Computed values

We ran DFT-r2SCAN on the (100) surface of La2Fe2S5 in Cmc21 (ending in La2Fe2S5 over La2Fe2S5, from the bulk band edges) and found that its EA is 3.63 eV.
We ran r2SCAN+rVV10 with HSE06 band edges on an Ac monovacancy in Ac1 Ag1 Ca1 Te3 in No. 11 (remark: further charges may be stable) and found that its luminescence band width at 300 K for capture of a hole by the defect with charge 0 is 0.33 eV.
We ran DFT-r2SCAN on the Ba1 O11 P2 Ta2(0001) surface in No. 166 (terminated by half a layer of Ba over O, from the bulk band edges) and found that its ionization potential is 5.23 eV.
When the C1 N3 Ti4(110) surface in No. 221 (terminated by half a layer of Ti2N2 over Ti2CN) is calculated with DFT-r2SCAN, the surface formation energy is 2.37 J/m².
When a dilute solid solution of palladium in Ga1 Pt2 Zr1 in No. 63 is calculated with DFT-r2SCAN (remark: it replaces Pt; with a chemical potential of -0.98 eV for the replaced atom), the enthalpy of solution from the pure element is -0.56 eV.
When the Al4 O8 Ti1(71-1) surface in No. 12 (terminated by Al4 O8 Ti1 over Al4 O8 Ti1, from the bulk band edges) is calculated with DFT-r2SCAN, the EA is 5.05 eV.
When the Co1 Fe1 Ga1(110) surface in No. 107 (terminated by Co1 Fe1 Ga1 over Co1 Fe1 Ga1) is calculated with DFT-r2SCAN, the mean of the two principal surface stresses (tension positive) is 3.2 N/m.
When the Ba1 Mn1 Sb2(101) surface in No. 139 (terminated by half a layer of Sb over Sb and Mn) is calculated with r2SCAN+rVV10, the m_loc of the uppermost Mn sites is 4.14 Bohr magnetons.